| crystal | symmetry | system | functional | remark | magnetization M [μB/atom] |
|---|---|---|---|---|---|
| NiPt | - | thin (001)-oriented layer, t ≈ 8 Å, outermost Ni atoms replaced with Fe | r2SCAN | - | 1.22 |
| (110) MnPt2Al surface | P4/mmm, tetragonal | d_slab = 12.1 Å | LDA | not the ground state | 1.04 |
| HfZrVTe2Se4 | P1 | - | HSE06+D3(BJ) | - | 0.15 |
| (110) CoNi3 surface | P4/mmm, tetragonal | d_slab = 5.2 Å | r2SCAN | - | 1.05 |
| ScCoNiGe2 | I-4m2, tetragonal | - | HSEsol | - | 0.30 |
| VFe2Pt3 | - | thin (110)-oriented layer, t_film ≈ 8 Å, surface ∥ parent {110}_tet, Co replacing the outermost Fe | PBEsol | doubtful | 0.78 |
| MnBiSe2Br | - | (001) film, about 13 Å thick, with In for the outermost Bi | PBEsol | - | 0.80 |
| (11-20) NiAgCu2 surface | R3m, rhombohedral | d_slab = 5.3 Å | r2SCAN | - | 0.15 |
| Ba4PtP | - | (001) film, about 10 Å thick (on the ordered crystal's own axes), with Rh for the outermost Pt | PBEsol | - | 0.10 |
| ErAu4 | I4/m | (101) surface, 3.5 Å film | LDA | - | 0.49 |
| (100) FeRh2Ge surface | I4/mmm, tetragonal | d_slab = 5.9 Å | r2SCAN | - | 1.01 |
| RuCoNi | Pmm2, orthorhombic | - | r2SCAN | - | 0.85 |
| (110) CoPt5Cu4 surface | P4/mmm, tetragonal | d_slab = 7.7 Å | HSE06 | - | 0.30 |
| CrNi5 | P4/mmm, tetragonal | - | HSE06 | - | 1.04 |
| FeCd6 | Cmcm | - | WC | - | 0.30 |
| (111) MnIr3 surface | Pm-3m, cubic | d_slab = 6.5 Å | vdW-DF-cx | - | 0.69 |